gas-phase dissociative ionization e⁻ + Ir(acac)(cod) → Ir(acac)⁺ + cod + 2 e⁻, acac: acetylacetonato, cod: 1,5-cyclooctadiene
functional: B2GP-PLYP-D3(BJ)//ωB97X-D3(BJ)
remark: not checked against measurements
thermochemical threshold at 0 K: 12.42 eV